Q: What does r2SCAN give for an In atom (bonded to 5 O; to 6 O without the defect; 2.52 Å from the defect) at an O vacancy (charge +2; the missing O was bonded to 2 In and 1 Zn; nearest metals In at 2.5 Å, Zn at 2.6 Å, In at 2.7 Å, Ga at 3.3 Å and Ga at 3.6 Å) in low-density a-InGaZnO<sub>4</sub> model with ρ = 4.75 g·cm⁻³ (remark: such values missed their lab check, which had only other elements; a learned potential made the glass; the structure isn't a minimum in HSE06; includes a lasting rearrangement of the glass)?
A: The ¹¹⁵In quadrupolar coupling constant C_Q is -125 MHz and the EFG asymmetry parameter η is 0.71.

Task: estimate the r2SCAN+rVV10 result for the reaction O-Si(nPr)(OMe)2* + H → O-Si(OMe)2* + C3H8 (ligand's removal by a hydrogen atom; following O-H* + Si(nPr)(OMe)3 → O-Si(nPr)(OMe)2* + MeOH; the grafted Si is bonded to one O of the surface) on α-cristobalite SiO2(101) with 4.9 single silanols per nm² (1.63 nm² cell) (remark: not checked against measurements).
Answer: reactant adsorption energy (negative if bound) -0.04 eV, E(separated products) − E(separated reactants) -0.40 eV, energy change from separated reactants to products still adsorbed on the surface -0.71 eV and desorption energy E<sub>des</sub> (gaseous product) 0.32 eV

Task: estimate the PBEsol result for the band of the twist of GeH2 bonded to two Si (mixed with the wag of GeH2 bonded to two Si; 2 modes per cell) at the reacting site before the step H* + H* → H2(g) (with one atom from each of two neighbouring top atoms that aren't dimerised (GeH-H and GeH-H); each site atom also has an outer H) on H:Si(001)-2×1 (slab model with a cell area of 2.4 nm²).
Answer: intensity-weighted mean harmonic frequency 553 cm⁻¹

Task: estimate the rev-vdW-DF2 result for the dissociation of adsorbed BH<sub>3</sub> into adsorbed BH<sub>2</sub> and H on Mo(111) (remark: this method missed its lab check).
Answer: energy barrier for the surface reaction from the adsorbed initial state 0.27 eV and apparent activation energy relative to the gas-phase reactant -2.57 eV

Q: What does HSE06 give for a complex of a La atom occupying a Hf lattice site and an O monovacancy (La<sub>Hf</sub>–V<sub>O</sub>) in monoclinic HfO<sub>2</sub> (O site with Hf coordination number 3 and average bond distance 2.08 Å, supercell moment 0 μB for charge +1, 1 μB for charge 0) (remark: such energies were too low in their lab check)?
A: The vertical luminescence energy for conduction-band electron capture, initial defect charge +1 is 0.49 eV and the optical ionization energy (vertical) for electron detrapping from charge 0 is 2.98 eV.

Task: estimate the RPBE//rev-vdW-DF2 result for the dissociation of adsorbed CH<sub>3</sub>O into adsorbed HCHO and H on Ru(0001) (remark: not checked against measurements).
Answer: reaction energy E<sub>rxn</sub>, non-interacting separate adsorbates 0.13 eV

Q: What does transition-state theory on rev-vdW-DF2//r2SCAN+rVV10 give for bis(cyclopentadienyl)dihydridomolybdenum adsorbed on a full inhibitor layer of acetic acid (bound by AcOH → C2H3O2* + ½ H2; 5.6 per nm²) on pristine TiN(100) (1.78 nm² surface unit cell, gas-phase pressure of 10 Pa) (remark: not checked against measurements; with estimated vibrations)?
A: The log10 of the equilibrium fractional coverage by the intact molecule at 250 °C, ignoring reactions is -9.9.

Task: estimate the r2SCAN+rVV10 on rescaled rev-vdW-DF2 geometries result for atomic N on the Rh(110) surface (1.6 N atoms/nm², most stable site) (remark: the same calculation in rev-vdW-DF2 missed its lab check on pure metals).
Answer: nitrogen adsorption energy ΔE<sub>ads</sub> referenced to NH<sub>3</sub>(g) − 3/2 H<sub>2</sub>(g) (negative values are exothermic) 0.68 eV

Task: estimate the scalar-relativistic CCSD(T) result for a neutral B atom interacting with a neutral Y atom in vacuum (lowest state found, referenced to the free atoms) (remark: not checked against measurements).
Answer: potential energy of interaction with the atoms 0.4 Å apart 839.4 eV, potential energy of interaction with the atoms 0.45 Å apart 608.8 eV, potential energy of interaction with the atoms 0.5 Å apart 452.2 eV, potential energy of interaction with the atoms 0.6 Å apart 265.6 eV, potential energy of interaction with the atoms 0.7 Å apart 164.0 eV and potential energy of interaction with the atoms 0.8 Å apart 102.0 eV

Task: estimate the optB88-vdW//rev-vdW-DF2 result for the elementary step SiFI* → SiF* + I* at the Co/Si-terminated (100) surface of CoSi (remark: not checked against measurements).
Answer: reaction energy E<sub>rxn</sub>, non-interacting separate adsorbates 0.23 eV

Q: What does LAK on r2SCAN geometries give for a Zn atom (bonded to 4 O; 3.89 Å from the defect) at an O vacancy holding one H (charge -1; as H on metal; the missing O was bonded to 3 Ga; nearest metals Ga at 1.9 Å, Ga at 1.9 Å, Ga at 2.3 Å, Zn at 3.2 Å and Ga at 3.3 Å) in gallium zinc oxide (amorphous, 2 Ga per 1 Zn) (remark: such values missed their lab check; a learned potential made the glass; metals trap two of the electrons, and in HSE06 such forms are almost never as stable as charge +1)?
A: The ⁶⁷Zn quadrupolar coupling constant C_Q is 33.9 MHz.

Q: What does r2SCAN+rVV10 give for a freestanding (001) film of orthorhombic TiO<sub>2</sub> (brookite, space group Pbca) with a thickness of 6 cation layers (indexing cell 9.2 Å × 5.4 Å × 5.1 Å, HCl uptake of 2 per 50 Å² per side) (remark: not checked against measurements)?
A: The Δd_1,2/d<sub>bulk</sub> (cation layers counted from the surface, average of both surfaces) is -0.8 %, the Δd_2,3/d<sub>bulk</sub> (cation layers counted from the surface, average of both surfaces) is 0.4 % and the Δd_3,4/d<sub>bulk</sub> (cation layers counted from the surface, average of both surfaces) is 0.0 %.

Q: What does optB88-vdW//rev-vdW-DF2 give for the reaction CH3CH2C(O)CCHCHC* → CH3CH2CO* + CCHCHC* on Co(0001) (remark: the same calculation in rev-vdW-DF2 missed its lab check)?
A: The energy barrier for the surface reaction from the adsorbed initial state is 0.53 eV.

Q: What does RPBE//rev-vdW-DF2 give for the reaction C2H4* → CH2CH* + H* on W(110)?
A: The energy barrier for the surface reaction from the adsorbed initial state is 0.34 eV and the apparent activation energy relative to the gas-phase reactant is -0.71 eV.